Calculated properties

NiCuAl2 (space group P4/mmm) was studied in DFT-PBE, where its V/N equals 12.7 A^3/atom. Sc3GaAlN5 (space group Cm) was studied in DFT-PBE, where its electron band mass equals 0.36 m0. Al2AsSb (space group P-4m2) (-1% biaxial strain in the (001) plane) was studied in DFT-PBE, where its a-axis length equals 4.190 Å, its lattice parameter c equals 6.036 Å, its density ρ equals 3.928 g/cm³, its mean nearest-neighbour distance equals 2.550 Å, its minimum first-shell distance around As equals 2.517 Å and its longest As bond length in the first coordination shell equals 2.517 Å. Within DFT (LDA), ordered Zr0.5Ti0.5Ge (space group R-3m) ([0001] axis strained by +1.6%, remaining dimensions unchanged) is found to have an electronic DOS in a window of about ±0.2 eV centered on the Fermi energy of 0.298 states/eV per atom. Within DFT-r2SCAN, VNbAs2Cl2 (space group P2/m) (remark: doubtful: the average over energy may be far from the value at the Fermi level itself, and can even change the other way) is found to have an electronic DOS in a window of about ±0.4 eV centered on the Fermi energy of 0.336 states/eV per atom. Within DFT (LDA), MoSeTe (space group P-6m2) is found to have a directionally averaged hole effective mass (harmonic mean) of 0.733 m0, a shear modulus (VRH average) of 39.87 GPa, a modulus of elasticity (Hill average) of 95.03 GPa, an elastic constant C11 of 170.6 GPa and an elastic constant C12 of 39.25 GPa. Al4SbAs2P (space group P-42m) was studied in revPBE, where its directionally averaged hole effective mass (harmonic mean) equals 0.230 m0. Within DFT-r2SCAN, Ti2PtPdSi4 (space group Pm) is found to have a V/N of 14.7 A^3/atom.